Simulation summary

At the HSE06 hybrid DFT level, MgSc2S3 [P-3m1] shows a calculated electronic band gap of 0.00 eV. According to r2SCAN meta-GGA, IrBe5 [F-43m] has a per-atom electron population of the occupied Ir(5d) states of 7.9 and a band center ε_5d − EF of occupied Ir states of -2.98 eV. According to r2SCAN+rVV10, CsAg2Br2F [P21/m] has an E above hull of 35 meV atom⁻¹, an E_coh per atom of 3.06 eV/atom and a mass density of 5.82 g/cc. At the r2SCAN+U level, BaMn2O4 [P21/m] shows a K/μ of 2.42, a compressional wave velocity of 5.39 km/s, a shear sound velocity of 2.78 km/s, a vm of 3.11 km/s, a Debye temperature (ΘD) of 385 K and a minimum lattice thermal conductivity κ_min of 1.1 W/m-K. According to r2SCAN+rVV10, C15H12BF4N3O [P-1] has an E above hull of 229 meV atom⁻¹, an E_coh per atom of 5.24 eV/atom and a mass density of 1.71 g/cc. At the r2SCAN meta-GGA level, Sr2YOsO6 [P21/c] shows a Weiss temperature of -265 K. According to r2SCAN meta-GGA, AmN [Fm-3m] has a per-atom electron population of the occupied Am(6d) states of 1.4, a band center ε_6d − EF of occupied Am states of -2.60 eV, a per-atom electron population of the occupied Am(5f) states of 6.3, a band center ε_5f − EF of occupied Am states of -0.72 eV, a per-atom electron population of the occupied N(2p) states of 3.8 and a band center ε_2p − EF of occupied N states of -2.68 eV. According to r2SCAN+rVV10, C22H18CuLu2N2O18 [P-1] has a Weiss temperature of -0.34 K. At the r2SCAN+rVV10 shifted to the HSE06 gap level, C13H8CuF3N2Se [C2/m] shows a calculated excess of the optical onset over the energy gap of 0.14 eV, an absorption threshold for vertical transitions at α = 10 μm⁻¹ of 2.42 eV, an α_direct at λ = 589 nm of 0.57 per μm and a limiting efficiency of a 0.5-micrometre-thick solar cell based on the direct absorption spectrum of 18.7 %. At the r2SCAN with spin–orbit coupling level, HfCrSi [Pnma] shows a magnetocrystalline anisotropy energy per unit volume of 0.16 MJ/m³ and a magnetocrystalline anisotropy (MCA) of 0.048 meV per magnetic atom. According to r2SCAN+rVV10, C6H2N2S2 [P-1] has an elastic stiffness constant C45 of -3.1 GPa, an elastic stiffness constant C46 of 1.7 GPa and an elastic stiffness constant C56 of -0.7 GPa. According to r2SCAN meta-GGA, La2Ru2Sn [C2/c] has an imaginary part of the interband dielectric function at 3 eV of 17 and an imaginary part of the interband dielectric function at 5 eV of 8.2. At the r2SCAN meta-GGA level, LiPdGa2 [Fm-3m] shows a plasma energy of 7.32 eV, a root mean square (RMS) electron velocity on the Fermi surface of 12.1 ×10⁵ m/s and an interconnect figure of merit ρλ of 11.4 ×10⁻¹⁶ Ω m². According to r2SCAN meta-GGA, Sr2NiIrAl4 [Amm2] has a L* (CIELAB colour) of 74, a color coordinate a* of 4, a CIELAB b* of 11 and a colour coordinate C* (CIELAB) of 12. According to r2SCAN meta-GGA, Pd4SbAs [Cmc21] has an absolute value of eQV_zz/h at the arsenic nucleus of 54.6 MHz and a position of the highest-frequency peak in the arsenic NQR spectrum of 28.7 MHz. At the r2SCAN meta-GGA level, FePd2Pt [P4/mmm] shows a calculated band gap in the presence of spin-orbit coupling of 0.00 eV.